V3Co4Zn in R-3m, on the lattice of Ti3Co4Zn
functional: r2SCAN+rVV10
average DOS within approximately ±0.2 eV of the Fermi level: 0.627 states/eV per atom
spin polarization near the Fermi level: 96.15 %
largest local magnetic moment (spin contribution): 1.528 μB

HfTaNi6 in P-6m2
functional: PET-OMat-S (machine-learned potential)
stiffness matrix element C44: 72.07 GPa
Voigt-Reuss-Hill Poisson ratio ν_VRH: 0.314
longitudinal wave speed c_L in a polycrystal: 5.228 km s⁻¹
isotropic aggregate V_S: 2.724 km s⁻¹
Debye temperature (elastic): 390.7 K

Ag2HgCl2Br2 in C2
functional: DD-PBE0
computed lowest direct bandgap: 3.301 eV

Ba4SeS3I4 in C2
functional: evGW@r2SCAN
computed band gap: 3.51 eV